crystal  symmetry  theory  result
Pd2Te  Pnma  r2SCAN+rVV10, harmonic  lowest optical phonon at Γ (negative if imaginary) by r2SCAN 4 cm⁻¹; highest phonon at Γ without the LO shift by r2SCAN 211 cm⁻¹; lowest phonon among the waves that double the cell (negative if imaginary) by r2SCAN 4 cm⁻¹; most imaginary phonon (negative, or 0 if there is none) by r2SCAN 0 cm⁻¹; top of the phonon spectrum by r2SCAN 211 cm⁻¹; mean phonon frequency by r2SCAN 117 cm⁻¹
delafossite CuRhO2  R-3m  r2SCAN, harmonic  lowest optical phonon at Γ (negative if imaginary) by r2SCAN 138 cm⁻¹; highest phonon at Γ without the LO shift by r2SCAN 695 cm⁻¹; lowest phonon among the waves that double the cell (negative if imaginary) by r2SCAN 43 cm⁻¹; most imaginary phonon (negative, or 0 if there is none) by r2SCAN 0 cm⁻¹; top of the phonon spectrum by r2SCAN 720 cm⁻¹; mean phonon frequency by r2SCAN 372 cm⁻¹
La3RuSn2  Pnma  r2SCAN, harmonic  lowest optical phonon at Γ (negative if imaginary) by r2SCAN 18 cm⁻¹; highest phonon at Γ without the LO shift by r2SCAN 167 cm⁻¹; lowest phonon among the waves that double the cell (negative if imaginary) by r2SCAN 15 cm⁻¹; most imaginary phonon (negative, or 0 if there is none) by r2SCAN 0 cm⁻¹; top of the phonon spectrum by r2SCAN 167 cm⁻¹; mean phonon frequency by r2SCAN 97 cm⁻¹
Al3BC  P6_3cm  r2SCAN, harmonic  lowest optical phonon at Γ (negative if imaginary) by r2SCAN 119 cm⁻¹; highest phonon at Γ without the LO shift by r2SCAN 863 cm⁻¹; lowest phonon among the waves that double the cell (negative if imaginary) by r2SCAN 98 cm⁻¹; most imaginary phonon (negative, or 0 if there is none) by r2SCAN 0 cm⁻¹; top of the phonon spectrum by r2SCAN 863 cm⁻¹; mean phonon frequency by r2SCAN 448 cm⁻¹
hexagonal Na3Sb  P63/mmc  r2SCAN+rVV10, harmonic  lowest optical phonon at Γ (negative if imaginary) by r2SCAN 47 cm⁻¹; highest phonon at Γ without the LO shift by r2SCAN 206 cm⁻¹; lowest phonon among the waves that double the cell (negative if imaginary) by r2SCAN 31 cm⁻¹; most imaginary phonon (negative, or 0 if there is none) by r2SCAN -17 cm⁻¹; top of the phonon spectrum by r2SCAN 220 cm⁻¹
cesium fluoborate  Pnma  r2SCAN+rVV10, harmonic  lowest optical phonon at Γ (negative if imaginary) by r2SCAN 27 cm⁻¹; highest phonon at Γ without the LO shift by r2SCAN 1147 cm⁻¹; lowest phonon among the waves that double the cell (negative if imaginary) by r2SCAN 23 cm⁻¹; most imaginary phonon (negative, or 0 if there is none) by r2SCAN 0 cm⁻¹; top of the phonon spectrum by r2SCAN 1155 cm⁻¹; mean phonon frequency by r2SCAN 387 cm⁻¹
Sc2MgGe2  P4/mbm  r2SCAN, harmonic  lowest optical phonon at Γ (negative if imaginary) by r2SCAN 132 cm⁻¹; highest phonon at Γ without the LO shift by r2SCAN 295 cm⁻¹; lowest phonon among the waves that double the cell (negative if imaginary) by r2SCAN 92 cm⁻¹; most imaginary phonon (negative, or 0 if there is none) by r2SCAN 0 cm⁻¹; top of the phonon spectrum by r2SCAN 303 cm⁻¹; mean phonon frequency by r2SCAN 190 cm⁻¹
Bi5Ir2O12  C2/m  r2SCAN, harmonic  lowest optical phonon at Γ (negative if imaginary) by r2SCAN -56 cm⁻¹; highest phonon at Γ without the LO shift by r2SCAN 623 cm⁻¹; lowest phonon among the waves that double the cell (negative if imaginary) by r2SCAN -73 cm⁻¹; most imaginary phonon (negative, or 0 if there is none) by r2SCAN -73 cm⁻¹; top of the phonon spectrum by r2SCAN 623 cm⁻¹
Sr3Ga2O6  I4/mmm  r2SCAN, harmonic  lowest optical phonon at Γ (negative if imaginary) by r2SCAN 86 cm⁻¹; highest phonon at Γ without the LO shift by r2SCAN 652 cm⁻¹; lowest phonon among the waves that double the cell (negative if imaginary) by r2SCAN 52 cm⁻¹; most imaginary phonon (negative, or 0 if there is none) by r2SCAN 0 cm⁻¹; top of the phonon spectrum by r2SCAN 696 cm⁻¹; mean phonon frequency by r2SCAN 290 cm⁻¹
Zr2MnFe3  R-3m  r2SCAN, harmonic  lowest optical phonon at Γ (negative if imaginary) by r2SCAN 158 cm⁻¹; highest phonon at Γ without the LO shift by r2SCAN 324 cm⁻¹; lowest phonon among the waves that double the cell (negative if imaginary) by r2SCAN 105 cm⁻¹; most imaginary phonon (negative, or 0 if there is none) by r2SCAN 0 cm⁻¹; top of the phonon spectrum by r2SCAN 324 cm⁻¹; mean phonon frequency by r2SCAN 196 cm⁻¹
stannite CuZn2InS4  I-42m  r2SCAN, harmonic  lowest optical phonon at Γ (negative if imaginary) by r2SCAN 83 cm⁻¹; highest phonon at Γ without the LO shift by r2SCAN 337 cm⁻¹; lowest phonon among the waves that double the cell (negative if imaginary) by r2SCAN 58 cm⁻¹; most imaginary phonon (negative, or 0 if there is none) by r2SCAN 0 cm⁻¹; top of the phonon spectrum by r2SCAN 352 cm⁻¹; mean phonon frequency by r2SCAN 202 cm⁻¹
strontium metaniobate  Pnma  r2SCAN, harmonic  lowest optical phonon at Γ (negative if imaginary) by r2SCAN -57 cm⁻¹; highest phonon at Γ without the LO shift by r2SCAN 879 cm⁻¹; lowest phonon among the waves that double the cell (negative if imaginary) by r2SCAN -54 cm⁻¹; most imaginary phonon (negative, or 0 if there is none) by r2SCAN -57 cm⁻¹; top of the phonon spectrum by r2SCAN 879 cm⁻¹
AgTe2  Pa-3  r2SCAN+rVV10, harmonic  lowest optical phonon at Γ (negative if imaginary) by r2SCAN 42 cm⁻¹; highest phonon at Γ without the LO shift by r2SCAN 183 cm⁻¹; lowest phonon among the waves that double the cell (negative if imaginary) by r2SCAN 30 cm⁻¹; most imaginary phonon (negative, or 0 if there is none) by r2SCAN 0 cm⁻¹; top of the phonon spectrum by r2SCAN 183 cm⁻¹; mean phonon frequency by r2SCAN 88 cm⁻¹
Sc3Ge7  Cmmm  r2SCAN, harmonic  lowest optical phonon at Γ (negative if imaginary) by r2SCAN 48 cm⁻¹; highest phonon at Γ without the LO shift by r2SCAN 272 cm⁻¹; lowest phonon among the waves that double the cell (negative if imaginary) by r2SCAN 26 cm⁻¹; most imaginary phonon (negative, or 0 if there is none) by r2SCAN 0 cm⁻¹; top of the phonon spectrum by r2SCAN 284 cm⁻¹; mean phonon frequency by r2SCAN 156 cm⁻¹
Cu3Ta7O19  P6_3/m  r2SCAN, harmonic  lowest optical phonon at Γ (negative if imaginary) by r2SCAN 13 cm⁻¹; highest phonon at Γ without the LO shift by r2SCAN 997 cm⁻¹; lowest phonon among the waves that double the cell (negative if imaginary) by r2SCAN 7 cm⁻¹; most imaginary phonon (negative, or 0 if there is none) by r2SCAN -27 cm⁻¹; top of the phonon spectrum by r2SCAN 997 cm⁻¹
Ba7Ca(O2)8  Cm  r2SCAN, harmonic  lowest optical phonon at Γ (negative if imaginary) by r2SCAN 62 cm⁻¹; highest phonon at Γ without the LO shift by r2SCAN 921 cm⁻¹; lowest phonon among the waves that double the cell (negative if imaginary) by r2SCAN 41 cm⁻¹; most imaginary phonon (negative, or 0 if there is none) by r2SCAN 0 cm⁻¹; top of the phonon spectrum by r2SCAN 921 cm⁻¹; mean phonon frequency by r2SCAN 261 cm⁻¹
Sn3Te4  R-3m  r2SCAN+rVV10, harmonic  lowest optical phonon at Γ (negative if imaginary) by r2SCAN 26 cm⁻¹; highest phonon at Γ without the LO shift by r2SCAN 167 cm⁻¹; lowest phonon among the waves that double the cell (negative if imaginary) by r2SCAN 11 cm⁻¹; most imaginary phonon (negative, or 0 if there is none) by r2SCAN 0 cm⁻¹; top of the phonon spectrum by r2SCAN 167 cm⁻¹; mean phonon frequency by r2SCAN 90 cm⁻¹
Zr3InN  Cmcm  r2SCAN, harmonic  lowest optical phonon at Γ (negative if imaginary) by r2SCAN 94 cm⁻¹; highest phonon at Γ without the LO shift by r2SCAN 517 cm⁻¹; lowest phonon among the waves that double the cell (negative if imaginary) by r2SCAN 60 cm⁻¹; most imaginary phonon (negative, or 0 if there is none) by r2SCAN 0 cm⁻¹; top of the phonon spectrum by r2SCAN 517 cm⁻¹; mean phonon frequency by r2SCAN 221 cm⁻¹
Nb2AlB6  P6/mmm  r2SCAN, harmonic  lowest optical phonon at Γ (negative if imaginary) by r2SCAN 144 cm⁻¹; highest phonon at Γ without the LO shift by r2SCAN 876 cm⁻¹; lowest phonon among the waves that double the cell (negative if imaginary) by r2SCAN 53 cm⁻¹; most imaginary phonon (negative, or 0 if there is none) by r2SCAN 0 cm⁻¹; top of the phonon spectrum by r2SCAN 898 cm⁻¹; mean phonon frequency by r2SCAN 498 cm⁻¹
MgB12  Fm-3m  r2SCAN+rVV10, harmonic  lowest optical phonon at Γ (negative if imaginary) by r2SCAN -263 cm⁻¹; highest phonon at Γ without the LO shift by r2SCAN 1119 cm⁻¹; lowest phonon among the waves that double the cell (negative if imaginary) by r2SCAN -265 cm⁻¹; most imaginary phonon (negative, or 0 if there is none) by r2SCAN -269 cm⁻¹; top of the phonon spectrum by r2SCAN 1119 cm⁻¹
Pd14AgSb  I4/mmm  r2SCAN, harmonic  lowest optical phonon at Γ (negative if imaginary) by r2SCAN 79 cm⁻¹; highest phonon at Γ without the LO shift by r2SCAN 211 cm⁻¹; lowest phonon among the waves that double the cell (negative if imaginary) by r2SCAN 33 cm⁻¹; most imaginary phonon (negative, or 0 if there is none) by r2SCAN 0 cm⁻¹; top of the phonon spectrum by r2SCAN 218 cm⁻¹; mean phonon frequency by r2SCAN 137 cm⁻¹
wolframite-type ScNbO4  P2/c  r2SCAN, harmonic  lowest optical phonon at Γ (negative if imaginary) by r2SCAN 140 cm⁻¹; highest phonon at Γ without the LO shift by r2SCAN 821 cm⁻¹; lowest phonon among the waves that double the cell (negative if imaginary) by r2SCAN 60 cm⁻¹; most imaginary phonon (negative, or 0 if there is none) by r2SCAN 0 cm⁻¹; top of the phonon spectrum by r2SCAN 850 cm⁻¹; mean phonon frequency by r2SCAN 380 cm⁻¹
CuSbSe  Pnma  r2SCAN, harmonic  lowest optical phonon at Γ (negative if imaginary) by r2SCAN 30 cm⁻¹; highest phonon at Γ without the LO shift by r2SCAN 215 cm⁻¹; lowest phonon among the waves that double the cell (negative if imaginary) by r2SCAN 19 cm⁻¹; most imaginary phonon (negative, or 0 if there is none) by r2SCAN 0 cm⁻¹; top of the phonon spectrum by r2SCAN 215 cm⁻¹; mean phonon frequency by r2SCAN 130 cm⁻¹
Ac2HgIn  Pmma  r2SCAN, harmonic  lowest optical phonon at Γ (negative if imaginary) by r2SCAN 17 cm⁻¹; highest phonon at Γ without the LO shift by r2SCAN 118 cm⁻¹; lowest phonon among the waves that double the cell (negative if imaginary) by r2SCAN 7 cm⁻¹; most imaginary phonon (negative, or 0 if there is none) by r2SCAN 0 cm⁻¹; top of the phonon spectrum by r2SCAN 118 cm⁻¹; mean phonon frequency by r2SCAN 59 cm⁻¹